Calculated properties

According to r2SCAN+rVV10 shifted to the HSE06 gap, ordered Cs1.5Rb0.5CuP (No. 6) has a calculated optical absorption onset relative to Eg of 0.32 eV, a photon energy hν at the 10 per micron onset of direct absorption of 2.38 eV, a 589 nm absorption coefficient due to k-conserving transitions of 3.0 per μm and an ideal PCE at 0.5 μm absorber thickness (direct transitions only) of 21.1 %.

According to r²SCAN, Nd2CdGe2 (No. 127) has an ε2 at 0.5 eV excluding the intraband (Drude) term of 20, an ε2 at 0.75 eV excluding the intraband (Drude) term of 19, an ε2 at 1 eV excluding the intraband (Drude) term of 18, an ε2 at 1.25 eV excluding the intraband (Drude) term of 19, an ε2 at 1.5 eV excluding the intraband (Drude) term of 18 and an ε2 at 2 eV excluding the intraband (Drude) term of 23.